Calculated properties

| Formula | Case | Functional | Remark | Result |
|---|---|---|---|---|
| α-cristobalite SiO2(101), θ(F) = 4.9 nm⁻² | ligand transfer F* + HCOOH → HCOO* + HF, which hands HCOO to a top Si atom (originally bonded to 3 O and 1 F), 1.63 nm² surface cell | rev-vdW-DF2//r2SCAN+rVV10 | r2SCAN+rVV10 missed its lab check on barriers | Ea from the adsorbed state 0.79 eV; saddle-point energy relative to the separated reactants 0.44 eV; reverse barrier from the adsorbed products 0.31 eV; effective activation energy Ea,eff (largest uphill climb from any state to a later one, desorption included) 0.90 eV |
| amorphous SiOₓ with x = 1.75 (modelled as Si40O70) | reaction Si-Si + HCl → Si-Cl + H-Si of one molecule with one Si-Si bond, at the bond with the lowest transition state found | PBE0-D3(BJ) on r2SCAN+rVV10 geometries | barely checked against measurements; the glass is a bond-switching model; probably about 0.2 eV too low, to judge by coupled cluster on molecules | reaction barrier measured from the molecule's most stable state beside the bond 1.55 eV |
| (110)-oriented silicon in which every top surface atom carries one H atom | etch step (*Si)(*SiH)2SiH + NF2(g) → (*Si)(*SiH)2Si• + NHF2(g) (NF2• taking H), 1.25 nm² surface cell | r2SCAN+rVV10 | this method missed its lab check on barriers; semilocal DFT tends to lower or remove radicals' barriers | Ea (from the adsorbed state) 0.40 eV; saddle-point energy relative to the separated-reactant asymptote 0.27 eV; reverse barrier from the adsorbed products 0.28 eV; largest forward energy span between any two states of the reaction profile, including desorption 0.40 eV |
| clean AlAs(001) with the c(4×4)β reconstruction | reaction AsH2C(CH3)3(g) → AsHC(CH3)3* + H* (dissociative adsorption) at the two atoms of one dimer (bare As and bare As), mid-block dimer, 1.28 nm² periodic cell | RPBE//r2SCAN+rVV10 | r2SCAN+rVV10 missed its lab check on barriers | Ea from the adsorbed state 1.65 eV; ΔETS with reactants at infinite separation as reference 1.91 eV; overall reaction barrier, maximum energy rise from any state to a subsequent state 1.91 eV |
| N-adatom-decorated AlN(0001)-(2×2) covered with H apart from the reacting site | reaction C2H5* + H* → C2H6(g) (recombinative desorption) at an adatom and the nearest rest atom (N-C2H5 and Al-H), 1.00 nm² surface cell | HSE06-D3(BJ)//r2SCAN+rVV10 | r2SCAN+rVV10 missed its lab check on barriers; a lower path may exist | Ea 4.15 eV; reverse barrier from the adsorbed products 2.64 eV |
| otherwise clean GaN(10-10) surface | reaction H* + H* → H2(g) (recombinative desorption) at two top atoms that face each other across a trough (Ga-H and N-H), 1.32 nm² surface cell | RPBE//r2SCAN+rVV10 | r2SCAN+rVV10 missed its lab check on barriers | Ea 1.35 eV; reverse barrier from the adsorbed products 0.19 eV; maximum uphill energy along the full pathway through desorption, from any state to any later one 1.35 eV |
| clean (110) surface of GaP | etch step (*P)2(*PBr)GaBr → the surface without it + GaBr(g) (GaBr leaving; once the site has reacted with 1 Br2), 1.25 nm² surface cell | rev-vdW-DF2//r2SCAN+rVV10 | not checked against measurements; a spin crossing wasn't calculated; a structure isn't fully relaxed; it's only for a move to another site; its electronic state is in doubt; the saddle may be that of another motion | Ea 2.51 eV; reverse barrier from the adsorbed products 1.14 eV |
| H-terminated 4H-SiC(0001) (one H per surface Si atom) | etch step (*C)Si(OH)3 + H2O(g) + H2O(g) → *CH + H2O(g) + Si(OH)4(g) (H2O breaking the last Si-C back bond, with a second H2O as the proton's relay; once the site has reacted with 2 H2O), 0.98 nm² surface cell | r2SCAN+rVV10 | this method missed its lab check on barriers; on the hexagonally stacked one of this polytype's two terraces; other bonds change too | Ea (from the adsorbed state) 2.14 eV; saddle-point energy relative to the separated-reactant asymptote 0.97 eV; largest forward energy span between any two states of the reaction profile, including desorption 2.14 eV |
| anatase-TiO2 (101) surface without adsorbates | reaction Ta(NMe2)5 → Ta(NMe2)4* + NMe2* (dissociative adsorption), 1.16 nm² surface cell | HSE06-D3(BJ)//r2SCAN+rVV10 | r2SCAN+rVV10 missed its lab check on barriers; a lower path may exist; crowded by its periodic images | Ea from the adsorbed state 0.75 eV; ΔETS with reactants at infinite separation as reference -1.00 eV; reverse barrier height Eb,rev 0.92 eV; overall reaction barrier, maximum energy rise from any state to a subsequent state 0.75 eV |
| β-Si3N4 (0001) slab with 6.0 surface NH2 and 6.0 surface NH per square nanometer | etch step (*N)2(*NH)Si(NH2) + HI(g) → (*N)2(*NH)SiI + NH3(g) (HI replacing NH2), 1.50 nm² surface cell | HSE06-D3(BJ)//r2SCAN+rVV10 | r2SCAN+rVV10 missed its lab check on barriers; a higher saddle may lie on the way; the saddle covers only a later part of the step; the saddle may be that of another motion | Ea from the adsorbed state 2.04 eV |
| H-covered Ge(111) | reaction SiCl2(g) + H* → SiHCl2* (insertion in a surface bond) at a surface Ge atom, 1.25 nm² cell | HSE06-D3(BJ)//r2SCAN+rVV10 | not checked against measurements | Ea from the adsorbed state 0.51 eV; ΔETS with reactants at infinite separation as reference -0.16 eV; reverse barrier height Eb,rev 2.09 eV |
| hydrogen-passivated germanium (001) surface with 2×1 periodicity | reaction GeH4(g) + H* → GeH3* + H2(g) (exchange with a surface group; the molecule's Ge atom gives one of its own H atoms to the leaving group, and takes the surface's) at a surface Sn atom next to Ge, 2.56 nm² surface cell | ωB97M-V//r2SCAN+rVV10 with a CCSD(T) cluster correction | not checked against measurements | Ea from the adsorbed state 2.22 eV; ΔETS with reactants at infinite separation as reference 1.95 eV; maximum uphill energy along the full pathway through desorption, from any state to any later one 2.22 eV |
| hydroxyl-covered β-Ga2O3(010) surface bearing 5.8 terminal and 5.8 bridging OH groups nm⁻² | reaction O-GaMe2* + H2O2 → O-GaMe(OMe)* + H2O (oxidant's insertion; following O-H* + GaMe3 → O-GaMe2* + CH4; the grafted Ga is bonded to one O and one OH of the surface), 1.37 nm² surface cell | RPBE//r2SCAN+rVV10 | not checked against measurements | Ea from the adsorbed state 1.04 eV; ΔETS with reactants at infinite separation as reference 0.88 eV; reverse barrier from the adsorbed products 4.34 eV |
| H-covered Si(001)-2×1 | reaction CH3(g) + H* → CH4(g) (abstraction by a radical) at a surface Ge atom next to Si, 2.36 nm² cell | HSE06-D3(BJ)//r2SCAN+rVV10 | r2SCAN+rVV10 missed its lab check on barriers | activation energy Ea measured from the adsorbed state 0.05 eV; saddle-point energy relative to the reactant asymptote -0.11 eV; reverse barrier from the adsorbed products 1.62 eV; maximum rise in energy from any state to a later one on the full reaction and desorption profile 0.17 eV |
| Ta(110) with 3.3 F per nm² on its terrace | etch step *TaF2 + *F → TaF3(g) (the Ta is an adatom, and takes F from the terrace), 1.23 nm² cell | rev-vdW-DF2//r2SCAN+rVV10 | not checked against measurements | Ea 0.99 eV; reverse reaction barrier with an intermediate as the initial state 0.21 eV |
| hydroxylated α-Al2O3(0001), with 15.3 bridging OH per nm² | reaction O-H* + O-Al(OMe)2* → (O)2Al(OMe)* + MeOH (later ligand exchange; following O-H* + Al(OMe)3 → O-Al(OMe)2* + MeOH; the grafted Al is bonded to one O and two OH of the surface), 1.37 nm² supercell | RPBE//r2SCAN+rVV10 | r2SCAN+rVV10 missed its lab check on barriers | Ea 0.37 eV; reverse barrier from the adsorbed products 0.68 eV; maximum rise in energy from any state to a later one on the full reaction and desorption profile 0.37 eV |
| fluorine-terminated rutile SnO2(110), terminal F 4.7 nm⁻², bridging F 4.7 nm⁻² | etch step *SnF2 + HCl(g) → *SnF2-Cl + H (on 1 O) (HCl splitting its H-Cl bond), one Sn whose initial neighbour distances are O 2.02, O 2.02, O 2.03, O 2.03, F 2.08, F 2.08 Å, in a 1.29 nm² cell | HSE06-D3(BJ)//r2SCAN+rVV10 | not checked against measurements; may be too low, as electrons may enter the slab's coarsely sampled conduction band; sensitive to the slab's thickness | Ea (from the adsorbed state) 1.39 eV; effective barrier (largest energy rise from an earlier to a later state along the pathway) 1.39 eV |
| adsorbate-free GaAs(110) | reaction H2 → H* + H* (dissociative adsorption), 1.35 nm² surface cell | HSE06-D3(BJ)//r2SCAN+rVV10 | r2SCAN+rVV10 missed its lab check on barriers | Ea from the adsorbed state 1.34 eV; ΔETS with reactants at infinite separation as reference 1.23 eV; reverse barrier height Eb,rev 0.88 eV; overall reaction barrier, maximum energy rise from any state to a subsequent state 1.34 eV |
| clean (100) surface of NiO | etch step CCl4(g) → CCl3 (on 2 Ni) + Cl (on 1 Ni), where the CCl3 is held only through its Cl, with no bond from its C to the surface (CCl4 breaking its C-Cl bond), 1.38 nm² surface cell | rev-vdW-DF2//r2SCAN+rVV10 | not checked against measurements; a spin crossing wasn't calculated; its electronic state is in doubt; no Hubbard U | Ea from the adsorbed state 0.27 eV; saddle-point energy relative to the separated reactants -0.42 eV; transition-state energy relative to the final state, ETS − EFS 0.10 eV; overall activation energy, taken as the largest climb from any state to a later one 0.27 eV |
| bare a-InGaZnO4 | reaction N2H4 → NHNH2* + H* (dissociative adsorption), 1.16 nm² supercell | RPBE//r2SCAN+rVV10 | r2SCAN+rVV10 missed its lab check on barriers; a lower path may exist; one patch of a glass that a learned potential made | activation energy Ea measured from the adsorbed state 1.13 eV; saddle-point energy relative to the reactant asymptote -0.13 eV; energy barrier in the reverse direction 0.30 eV |
| hydrogenated amorphous Si network (H12Si108) in which 10% of the atoms are H | reaction Si-H + HBr → Si-Br + H2 of one molecule with one Si-H bond, average of 2 typical bonds | PBE0-D3(BJ) on r2SCAN+rVV10 geometries | barely checked against measurements; a learned potential made the glass; probably about 0.2 eV too low, to judge by coupled cluster on molecules; the molecule may have easier ways to react | reaction barrier measured from the molecule's most stable state beside the bond 0.13 eV |
| Pt(111) clean surface | reaction Et* → CH2=CH2* + H* (ligand's decomposition on a metal; following C2H6 → Et* + H), 1.07 nm² surface cell | r2SCAN+rVV10 | its electronic state is in doubt | Ea 0.64 eV; reverse barrier height Eb,rev 0.97 eV |
| clean (110) surface of GaSb | etch step (*F)(*SbH)GaF2 → the surface without it + GaF3(g) (GaF3 leaving; once the site has reacted with 3 HF), 1.58 nm² surface cell | r2SCAN+rVV10 | not checked against measurements; no saddle was found | Ea 1.73 eV |
| adsorbate-free InP(110) | reaction TiCl4 → TiCl3* + Cl* (dissociative adsorption), 1.47 nm² surface cell | RPBE//r2SCAN+rVV10 | r2SCAN+rVV10 missed its lab check on barriers | Ea from the adsorbed state 0.04 eV; ΔETS with reactants at infinite separation as reference 0.21 eV; reverse barrier height Eb,rev 0.15 eV; overall reaction barrier, maximum energy rise from any state to a subsequent state 0.21 eV |